{"formula": "lone Al adatom on Cl/Si(111) with every first-layer Si atom bearing one Cl", "xc": "r²SCAN+rVV10", "remark": "may depend on the cell and k-mesh", "distance to the nearest Cl atom (at its lowest site) [Å]": 2.61, "height above the clean surface's outermost atom (at its lowest site) [Å]": 1.43, "magnitude of its Hirshfeld spin moment (at its lowest site) [μB]": 0.00}